Compound & Symmetry & Theory & Powder d_eff in the static limit [pm/V] & Static SHG d_max (parallel polarizations) [pm/V] \\
\hline
SnBeAg₂S₄ & I-42m, no. 121 & r2SCAN, static, by perturbation theory & 9.35 & 12.77 \\